PET-MAD-S 1.6 (machine-learned potential) predicts that Ag3 P1 Se4 in #31 has a Hill shear modulus of 13.10 GPa, a Hill Young's modulus E_H of 35.51 GPa, a Poisson's ratio (Voigt–Reuss–Hill average) of 0.355, a longitudinal sound velocity v_l (polycrystalline) of 3.195 km/s, an isotropic aggregate V_S of 1.513 km/s and a Debye temperature from elastic constants of 174.9 K.
optB88-vdW gives a (001)-oriented surface of Ge2 N1 Y4 in #139 (22.6 Å film) (remark: doubtful: it includes the strain energy of another functional's geometry) an E_surf of 0.97 J/m2.
MACE-MPA-0 (machine-learned potential) gives Ag1 Co1 Cu5 in #160 an elastic modulus C44 of 37.66 GPa, a Poisson's ratio (Voigt–Reuss–Hill average) of 0.339, a longitudinal sound velocity v_l (polycrystalline) of 4.585 km/s, an isotropic aggregate V_S of 2.264 km/s and a Debye temperature from elastic constants of 323.1 K.
DFT-PBEsol gives Co4 Hf8 Sb1 Sn3 in #8 a ΔH_f of -0.43 eV per atom.